crystal	space group	system	functional	remark	log10 of the equilibrium pairing constant (the pairs' concentration over the product of the lone atoms', all per host atom, in dilute solution at 100 °C)	log10 of the equilibrium pairing constant (the pairs' concentration over the product of the lone atoms', all per host atom, in dilute solution at 400 °C)
cubic Cu	No. 225	Ag-F complex formed by replacing two Cu atoms with one Ag and one F, supercell with 108 lattice sites	DFT-r2SCAN	not checked against measurements; only an order of magnitude, with no vibrational entropy	2.8	1.6